Calculated properties

Compound & Symmetry & Theory & Result \\
\hline
pirquitasite (Ag$_{2}$ZnSnS$_{4}$) & I$\bar{4}$, #82 & r2SCAN+rVV10, averaged at 300 K & mean hole mass 0.76 mₑ \\
beta-TeO$_{3}$ & - & r2SCAN, averaged at 300 K & mean hole mass 3.607 mₑ \\
OsSbSe & P21/c & r2SCAN, averaged at 300 K & mean hole mass 1.00 mₑ \\
rhombohedral SnGeO$_{3}$ & R$\bar{3}$, #148 & r2SCAN+rVV10, averaged at 300 K & mean hole mass 0.52 mₑ \\
trigonal NaZn$_{3}$ScO$_{5}$ & P3m1, #156 & a calculation of effective masses (r2SCAN on HSE06's structure, without spin-orbit coupling) & mean hole mass 2.08 mₑ; density-of-states mass of the electrons 0.34 mₑ; electron mass in the lightest direction 0.31 mₑ; electron mass in the heaviest direction 0.49 mₑ; electrons' distance to the next band at their edge 1.34 eV; density-of-states mass of the holes 3.88 mₑ \\
trigonal Cs$_{2}$Bi$_{2}$Al$_{2}$O$_{7}$ & P$\bar{3}$m1, #164 & a calculation of effective masses (r2SCAN on HSE06's structure, without spin-orbit coupling) & mean hole mass 3.50 mₑ; density-of-states mass of the electrons 1.29 mₑ; electron mass in the lightest direction 0.63 mₑ; electron mass in the heaviest direction 1.63 mₑ; electrons' distance to the next band at their edge 1.27 eV; density-of-states mass of the holes 6.47 mₑ \\
rhombohedral Mg$_{2}$PI & R$\bar{3}$m, #166 & r2SCAN, averaged at 300 K & mean hole mass 1.21 mₑ \\
monoclinic Li$_{4}$Ca$_{3}$Si$_{2}$N$_{6}$ & C2/m, #12 & r2SCAN, averaged at 300 K & mean hole mass 0.94 mₑ \\
M'-YTaO$_{4}$ & P2/c, #13 & a calculation of effective masses (r2SCAN on HSE06's structure, without spin-orbit coupling) & mean hole mass 2.47 mₑ; density-of-states mass of the electrons 3.08 mₑ; electron mass in the lightest direction 1.22 mₑ; electron mass in the heaviest direction 2.60 mₑ; electrons' distance to the next band at their edge 0.56 eV; density-of-states mass of the holes 2.60 mₑ \\
Li3CuCl4 & I4/mmm & r2SCAN+rVV10, averaged at 300 K & mean hole mass 0.97 mₑ \\
monoclinic Sr$_{3}$Mn$_{4}$Hg$_{2}$P$_{6}$ & C2/m, #12 & r2SCAN+rVV10, averaged at 300 K & mean hole mass 0.72 mₑ \\
monoclinic HfSeS$_{2}$ & P2$_{1}$/m, #11 & r2SCAN+D4, averaged at 300 K & mean hole mass 0.64 mₑ \\
rhombohedral AlGeSe & R$\bar{3}$m, #166 & r2SCAN, averaged at 300 K & mean hole mass 0.41 mₑ \\
ScGeTe3 & R-3 & r2SCAN+D4, averaged at 300 K & mean hole mass 0.44 mₑ \\
hexagonal As$_{2}$Xe & P6$_{3}$/mmc, #194 & r2SCAN+D4, averaged at 300 K & mean hole mass 0.98 mₑ \\
trigonal Zr3Rh2IrBi3 & P3m1, No. 156 & r2SCAN+rVV10, averaged at 300 K & mean hole mass 0.55 mₑ \\